DFT results

Task: estimate the r2SCAN+SOC result for the (010) surface of CaMg2Ir in No. 63 (slab thickness = 10.2 Å).
Answer: work function 2.55 eV

Q: What does HSE06 hybrid DFT give for the (110) surface of Ti5Ru3 in No. 123 (slab thickness = 6.5 Å)?
A: The work function is 4.39 eV.

Q: What does MS-PBEl give for the (110) surface of TiTaWAl in No. 99 (slab thickness = 4.6 Å)?
A: The work function is 4.78 eV.

Q: What does HSE06 hybrid DFT give for the (010) surface of ZrTa2C3 in No. 15 (slab thickness = 9.6 Å)?
A: The work function is 3.16 eV.

Q: What does LDA+U give for the (11-20) surface of Ta2VO6 in No. 162 (slab thickness = 7.7 Å)?
A: The work function is 4.60 eV.

Q: What does r2SCAN+rVV10 give for the (11-20) surface of RhAuSn2 in P-3m1 (10.4 Å film)?
A: The work function is 4.64 eV.

Q: What does HSE06 hybrid DFT give for a (100) film of BaAg2GaGe (about 9 Å thick (on the ordered crystal's own axes), with Cu for the outermost Ag)?
A: The work function is 2.74 eV.

Task: estimate the HSE06 hybrid DFT result for the (100) surface of RuCoNi in No. 12 (slab thickness = 15.7 Å) (remark: doubtful).
Answer: work function 3.82 eV

Q: What does DFT (PBEsol) give for the (11-20) surface of HfZrSbAs in P-6m2 (3.9 Å film)?
A: The work function is 4.64 eV.

Q: What does DFT-LDA give for a (11-20) film of BaRhCu2 (about 8 Å thick (on the ordered crystal's own axes), with Ag for the outermost Cu)?
A: The work function is 3.49 eV.

Task: estimate the r2SCAN+rVV10 result for a (0001)-oriented film of Ag3Sn (≈7 Å thick, Sn → Bi substitution at the outermost Sn sites) (remark: doubtful).
Answer: work function 4.39 eV

Q: What does DFT (PBEsol) give for the (11-20) surface of BaMgAgGa in No. 160 (slab thickness = 9.4 Å)?
A: The work function is 3.26 eV.